Calculations on Pt₄NiPd₅Cu₂ in I4/mmm, no. 139 with EAM (force field) yield a shear modulus (Hill average) of 60.82 GPa, a Young's modulus (Hill average) of 165.5 GPa, a highest zone-centre vibration of the computed cell of 224.0 cm⁻¹, an energy of mixing from Pt2Pd3Cu and Pt2Ni3Cu in the P4/mmm structure of -7.611 meV/atom, a Poisson's ratio (Hill average) of 0.360 and a longitudinal speed of sound in a polycrystal of 4.335 km/s.
Calculations on a neutral Sn vacancy defect in La₃CoAl₃Sn₂ in P31m, no. 157 (27-atom supercell, referenced to the pure elements) with SevenNet-l3i5 (machine-learned potential) yield a defect formation energy of 1.4 eV.